{"compound": "Na2TaNbO6", "space_group": "R3", "system": "element: Na", "method": "r²SCAN", "binding energy of the loosest Na atom [eV]": 5.58, "voltage for the loosest Na atom [V]": 5.58, "volume that the loosest Na atom takes up [Å³]": -8.7, "change of the cell's net moment with one Na atom removed [μB]": 1, "voltage at which the first Na leaves [V]": 5.58}